Computed values

compound & case & functional & remark & result \\
\hline
near-interface Si dangling bond with three O back-bonds at SiO$_{2}$/Si-strained Si$_{0.5}$Ge$_{0.5}$(001) & 3.6 Å into the amorphous SiO2 from interface 2, total charge 0, reaction: Si-H + HCl → Si-Cl + H2 & HSE06 + transition-state theory with a kT/h prefactor & one path at one site in one model; not checked against measurements & decadic logarithm of the forward rate constant in 1/s, corrected for zero-point energy, at 125 °C -7.1; decadic logarithm of the forward rate constant in 1/s, corrected for zero-point energy, at 400 °C 1.3 \\
SiO2 on Si(001) (model 3) & Si dangling bond (backed by three Si, a centre of the Pb family) near the interface, 0.9 Å into the Si from interface 1, total charge 0, reaction: Si-H + NH3 → Si-NH2 + H2 & HSE06 + transition-state theory with a kT/h prefactor & one path at one site in one model; not checked against measurements & decadic logarithm of the forward rate constant in 1/s, corrected for zero-point energy, at 125 °C -2.5; decadic logarithm of the forward rate constant in 1/s, corrected for zero-point energy, at 400 °C 4.1; log10(k$_{rev}$/s⁻¹) with zero-point energy correction at 125 °C -1.5; log10(k$_{rev}$/s⁻¹) with zero-point energy correction at 400 °C 4.6 \\
near-interface Si dangling bond backed by three Si, HfSiO$_{4}$ on Si(001) & 0.6 Å into the Si from interface 1, the upper (001) face of Si against HfSiO4, total charge 0, reaction: Si-H + H2O → Si-OH + H2 & RPBE + transition-state theory with a kT/h prefactor & one path at one site in one model; not checked against measurements & decadic logarithm of the forward rate constant in 1/s, corrected for zero-point energy, at 125 °C -8.7; decadic logarithm of the forward rate constant in 1/s, corrected for zero-point energy, at 400 °C 0.4; log10(k$_{rev}$/s⁻¹) with zero-point energy correction at 125 °C -3.5; log10(k$_{rev}$/s⁻¹) with zero-point energy correction at 400 °C 3.4 \\
Si_3≡C• defect near the interface of SiO$_{2}$ on the polar faces of 4H-SiC & 0.8 Å into the 4H-SiC from interface 2, the C face, (000-1), of 4H-SiC against SiO2, total charge 0, reaction: C• + H2S → C-SH + H & r2SCAN + transition-state theory with a kT/h prefactor & one path at one site in one model; the bonds that change differ from those named; not checked against measurements & decadic logarithm of the forward rate constant in 1/s, corrected for zero-point energy, at 125 °C -13.7; decadic logarithm of the forward rate constant in 1/s, corrected for zero-point energy, at 400 °C -2.6 \\
an N dangling bond (backed by three Ga) near the interface of SiO2 on the polar faces of GaN & 0.9 Å into the GaN from interface 2, the N face, (000-1), of GaN against SiO2, total charge 0, reaction: N-H + H′2 → N-H′ + HH′ & r2SCAN+rVV10 + transition-state theory with a kT/h prefactor & one path at one site in one model; not checked against measurements & decadic logarithm of the forward rate constant in 1/s, corrected for zero-point energy, at 125 °C -18.1; decadic logarithm of the forward rate constant in 1/s, corrected for zero-point energy, at 400 °C -5.2; log10(k$_{rev}$/s⁻¹) with zero-point energy correction at 125 °C -18.1; log10(k$_{rev}$/s⁻¹) with zero-point energy correction at 400 °C -5.2 \\
near-interface O vacancy in Al$_{2}$O$_{3}$/GaN(0001) & 1.7 Å into the amorphous Al2O3 from interface 2, the N face, (000-1), of GaN against Al2O3, total charge +1, reaction: H in the O vacancy → the vacancy + H on a nearby anion & HISS + transition-state theory with a kT/h prefactor & one path at one site in one model; an end point may not be fully relaxed; more than one step, with one saddle converged; not checked against measurements & decadic logarithm of the forward rate constant in 1/s, corrected for zero-point energy, at 125 °C -27.4; decadic logarithm of the forward rate constant in 1/s, corrected for zero-point energy, at 400 °C -10.7 \\
As_2O≡Ga• centre near the interface of Al$_{2}$O$_{3}$ on cation-terminated In$_{0.5}$Ga$_{0.5}$As(001) & 0.5 Å into the In0.5Ga0.5As from interface 2, the lower cation-terminated (001) face of In0.5Ga0.5As against Al2O3, total charge -1, reaction: Ga-H → H in one of that atom's back bonds & r2SCAN + transition-state theory with a kT/h prefactor & one path at one site in one model; the bonds that change differ from those named; not checked against measurements & decadic logarithm of the forward rate constant in 1/s, corrected for zero-point energy, at 125 °C -2.0; decadic logarithm of the forward rate constant in 1/s, corrected for zero-point energy, at 400 °C 4.3; log10(k$_{rev}$/s⁻¹) with zero-point energy correction at 125 °C 8.7; log10(k$_{rev}$/s⁻¹) with zero-point energy correction at 400 °C 10.6 \\